Compound  Symmetry  Case  Method  Remark  Result
amorphous ternary oxide containing gallium and zinc in a mole ratio of 1 to 2  -  O atom (bonded to 1 Ga and 3 Zn at 1.88 to 2.06 Å), no defects, quench #2  r²SCAN  such values missed their lab check; a learned potential made the glass; the sign means little, as η is near 1  ¹⁷O quadrupolar coupling constant C_Q -2.43 MHz; EFG asymmetry parameter η 0.96
low-density a-InGaZnO4 (ρ = 5.24 g/cm³)  -  In atom (neighbours O at 2.08, 2.10, 2.12, 2.13 and 2.14 Å; nearest metal In at 3.23 Å; 4.66 Å from the defect) at an O vacancy (charge +1; the missing O was bonded to 2 In, 1 Ga and 1 Zn; nearest metals Ga at 1.8 Å, Zn at 2.3 Å, In at 2.4 Å, In at 3.1 Å and Ga at 3.7 Å)  r²SCAN  not checked against measurements; a learned potential made the glass; this method's Ga and In couplings were 30 to 70% too small in two measured radicals; the isotropic part lacks core polarization; this form is never the stable one in HSE06  ¹¹⁵In isotropic hyperfine coupling constant 154 MHz; ¹¹⁵In A-tensor principal value (smallest by absolute value) 151 MHz; principal value of A(¹¹⁵In) with the second-largest magnitude 152 MHz; ¹¹⁵In A-tensor principal value (largest by absolute value) 160 MHz
rearranged form of amorphous SiO2 with F  -  one impact of a neutral 15 eV Ar atom, incident along the normal, aimed at a point 0.1 Å from the middle of the widest gap between the top atoms, on a line that passes 1.84 Å from F 0.5 Å below the top and 1.56 Å from O 1.2 Å below the top, slab at 0 K, depths below the host's highest atom, negative above it  r2SCAN molecular dynamics  the total energy wasn't well conserved; one trajectory, not a mean; a learned potential made the glass  total kinetic energy of the slab atoms after 53 fs 1.83 eV; total kinetic energy of the slab atoms after 63 fs 2.05 eV; total kinetic energy of the slab atoms after 72.7 fs 4.01 eV; total kinetic energy of the slab atoms after 133.5 fs 4.64 eV; total kinetic energy of the slab atoms after 234.5 fs 5.58 eV; total kinetic energy of the slab atoms after 354.5 fs 5.48 eV
YSi  Cmcm  jump of one matrix silicon atom into an adjacent vacant silicon site, d = 3.84 Å, Δ(x, y, z) = (0, 0, -1) in fractional coordinates  RPBE  not checked against measurements; not relaxed in its magnetic state  energy barrier E_b 3.03 eV